Calculated properties

crystal  symmetry  system  theory  result
LiCa4B3N6  Im-3m, #229  p-type carriers  r²SCAN + spin-orbit coupling  Seebeck coefficient (1e+18 cm⁻³ doping, 600 K) 657 μV K⁻¹; Seebeck coefficient (1e+19 cm⁻³ doping, 600 K) 459 μV K⁻¹; Seebeck coefficient (1e+20 cm⁻³ doping, 600 K) 266 μV K⁻¹; Seebeck coefficient (1e+21 cm⁻³ doping, 600 K) 103 μV K⁻¹
CoAl2Cr3S8  R3m, #160  -  DFT-r2SCAN  net magnetization 0.0 μB per atom
NbRhP  Pnma, #62  -  DFT-r2SCAN  nearest-neighbour Rh–P distance 2.36 Å; nearest-neighbour Nb–P distance 2.57 Å
La2MnZrS6  P21/c, #14  at T = 600 K  DFT-r2SCAN  lattice thermal conductivity along the a axis within a single 100 nm grain 0.76 W/(m·K); lattice thermal conductivity κ_L of an individual 100 nm crystallite along the b axis 0.87 W/(m·K); c-axis κ_ph within one 100 nm crystallite 0.81 W/(m·K)
W3Mo  Immm, #71  -  DFT-r2SCAN  SC transition temperature (mu star = 0.10) 0.00 K; SC transition temperature (mu star = 0.16) 0.00 K
Y2Hf2O5Se2  I4/mmm  electrons  HSE06 + spin-orbit coupling  Seebeck coefficient (1e+18 cm⁻³ doping, 300 K) -458 μV K⁻¹; Seebeck coefficient (1e+19 cm⁻³ doping, 300 K) -262 μV K⁻¹; Seebeck coefficient (1e+20 cm⁻³ doping, 300 K) -103 μV K⁻¹; Seebeck coefficient (1e+21 cm⁻³ doping, 300 K) -32 μV K⁻¹
BaZnSnS4  Fdd2, #43  -  r²SCAN and r²SCAN+rVV10  refractive index n_a (E ∥ a) 2.232; refractive index for polarisation parallel to the b-axis 2.101; n (E ∥ c) 2.315
TaW3  Fm-3m  -  PBEsol + spin-orbit coupling  intraband plasma frequency Ω_p 6.8 eV; RMS Fermi speed 0.84 ×10⁶ m/s; logarithmic moment ω_ln of the Eliashberg function 18 meV; Allen–Dynes root-mean-square phonon frequency ω_2 20 meV; λ⟨ω²⟩ 81 meV²; λ-weighted median phonon energy 20 meV
Cu3Mo2O8(OH)2  P-1, #2  -  DFT-r2SCAN  maximum phonon frequency 3622 cm^-1; frequency of the uppermost LO branch as q → 0 3622 cm^-1; average phonon frequency ⟨ω⟩ 524 cm^-1; Debye temperature from the mean phonon frequency 1005 K; largest phonon band gap 2629 cm^-1; ZPVE 97.4 meV/atom
BiGaAlSe4  P4/nnc, #126  -  r²SCAN+rVV10  298 K rms displacement ⟨u_c²⟩^(1/2) of bismuth atoms 0.111 Å; square root of the mean-square displacement (MSD) of Bi along an axis normal to c at 298 K 0.117 Å; 298 K rms displacement ⟨u_c²⟩^(1/2) of gallium atoms 0.089 Å; square root of the mean-square displacement (MSD) of Ga along an axis normal to c at 298 K 0.123 Å; 298 K rms displacement ⟨u_c²⟩^(1/2) of aluminum atoms 0.089 Å; square root of the mean-square displacement (MSD) of Al along an axis normal to c at 298 K 0.115 Å
Ca4BiPO  I4mm, #107  -  DFT-r2SCAN  298 K rms displacement ⟨u_c²⟩^(1/2) of calcium atoms 0.108 Å; square root of the mean-square displacement (MSD) of Ca along an axis normal to c at 298 K 0.113 Å; 298 K rms displacement ⟨u_c²⟩^(1/2) of bismuth atoms 0.081 Å; square root of the mean-square displacement (MSD) of Bi along an axis normal to c at 298 K 0.094 Å; 298 K rms displacement ⟨u_c²⟩^(1/2) of phosphorus atoms 0.087 Å; square root of the mean-square displacement (MSD) of P along an axis normal to c at 298 K 0.103 Å
B19 VPt  Pmma  -  DFT-r2SCAN  single-axis rms displacement u_rms (V, 298 K) 0.063 Å; single-axis rms displacement u_rms (Pt, 298 K) 0.056 Å